Simulation summary

With DFT (r2SCAN), we obtain for hexagonal HfTi2WC4 in #194 a magnetic moment per atom of 0.00 μ_B/atom. With DFT (r2SCAN), we obtain for triclinic LiHgAl3Si3O12 in #2 a mean atomic volume of 10.5 Å^3/atom. Calculations on tetragonal HfZrCu2GeSi in #107 with DFT (r2SCAN) yield a G-modulus of 93 GPa and an elastic modulus (E) of 232 GPa. Calculations on monoclinic Rb3Gd2ScO6 in #12 with hybrid DFT (HSE06) yield a computed energy band gap of 4.90 eV. Calculations on rhombohedral HfTaC2 in #166 with r2SCAN, for its lowest face yield a surface energy of 1.75 J/m² and an electron work function of 3.46 eV. With DFT (r2SCAN), we obtain for the (101) surface of AgPd7O12 in P2/m a surface energy of 1.37 J/m². With DFT (PBEsol), we obtain for tetragonal CaCuSb in #129 a G-modulus of 31 GPa and an elastic modulus (E) of 79 GPa. With DFT (PBEsol), we obtain for the orthorhombic Y3AuO6(131) surface in #65 a surface energy of 1.23 J/m². As measured, PbZrO3 (Pbam) has a bulk modulus of 102 GPa. Calculations on orthorhombic PbZrO3 in #62 with DFT (r2SCAN) yield a bulk modulus B_0 of 164 GPa. Calculations on tetragonal Cs6ICl5 in #123 with r2SCAN+rVV10 yield a mean atomic volume of 36.0 Å^3/atom. With DFT (r2SCAN), we obtain for the (10-17) surface of Nb2RePtB5 in P-3m1 a surface energy of 1.77 J/m². Calculations on the orthorhombic ordered GeTe0.25Se0.75(100) surface in #31 with r2SCAN+rVV10 yield a surface energy of 0.30 J/m². Calculations on rhombohedral LiSnP in #160 with r2SCAN+rVV10 yield a mean atomic volume of 22.4 Å^3/atom. With hybrid DFT (HSE06), we obtain for LuAuS2 in R-3m an E_f of -1.44 eV atom⁻¹. Calculations on triclinic Bi3Ge5BPoO18 in #1 with r2SCANh yield a mean atomic volume of 14.1 Å^3/atom. With DFT (r2SCAN), we obtain for orthorhombic Zr5Pt2In4 in #55 a mean atomic volume of 20.9 Å^3/atom.